Simulation summary

- a Ge dangling bond (backed by two Si and one Ge) near the interface of SiO2 on relaxed Si0.5Ge0.5(001), 0.5 Å into the Si0.5Ge0.5 from interface 2, total charge 0, reaction: Ge• + HF → Ge-F + H: r2SCAN + transition-state theory with a kT/h prefactor (remark: one path at one site in one model; the released atom ends up bonded, not free; not checked against measurements) log10 of the zero-point-corrected forward rate per second (at 125 °C) 1.3, log10 of the zero-point-corrected forward rate per second (at 400 °C) 6.3, log10 of the zero-point-corrected reverse rate per second (at 125 °C) -1.2, log10 of the zero-point-corrected reverse rate per second (at 400 °C) 4.8
- SiO2/Si(001) (model 3), Si dangling bond (backed by three Si, a centre of the Pb family) near the interface, 0.9 Å into the Si from interface 1, total charge 0, reaction: Si-H + H′2 → Si-H′ + HH′: RPBE + transition-state theory with a kT/h prefactor (remark: one path at one site in one model; the same calculation in HSE06 missed its lab check) log10 of the zero-point-corrected forward rate per second (at 125 °C) -18.0, log10 of the zero-point-corrected forward rate per second (at 400 °C) -5.1, log10 of the zero-point-corrected reverse rate per second (at 125 °C) -15.5, log10 of the zero-point-corrected reverse rate per second (at 400 °C) -3.7
- a Ge dangling bond (backed by two Si and one Ge) near the interface of SiO2 on relaxed Si0.25Ge0.75(001), 1.4 Å into the Si0.25Ge0.75 from interface 1, total charge 0, reaction: Ge• + HCl → Ge-Cl + H: LC-ωPBE + transition-state theory with a kT/h prefactor (remark: one path at one site in one model; the released atom ends up bonded, not free; not checked against measurements) log10 of the zero-point-corrected forward rate per second (at 125 °C) -1.7, log10 of the zero-point-corrected forward rate per second (at 400 °C) 4.5, log10 of the zero-point-corrected reverse rate per second (at 125 °C) -3.0, log10 of the zero-point-corrected reverse rate per second (at 400 °C) 3.8
- As dangling bond (backed by three Ga) near the interface of HfO2 on GaAs(110), 1.3 Å into the GaAs from interface 1, the upper (110) face of GaAs against HfO2, total charge +1, reaction: As-H + H in a bond of the channel → bare As + H2: HISS + transition-state theory with a kT/h prefactor (remark: one path at one site in one model; the bonds that change differ from those named; not checked against measurements) log10 of the zero-point-corrected forward rate per second (at 125 °C) -14.8, log10 of the zero-point-corrected forward rate per second (at 400 °C) -3.3